compound; space group; system; theory; remark; ZPE-uncorrected E_bind(P_i–vacancy) with attraction taken as positive [eV]; energy released on trapping interstitial phosphorus at the vacancy (positive if exothermic, with RPBE zero-point correction) [eV]
Co (cobalt); No. 194; P–vacancy complex, ferromagnetic, P with 12 Co neighbors; r²SCAN on rescaled RPBE geometries; "not checked against measurements; this functional tends to overestimate metals' moments"; 4.55; 4.59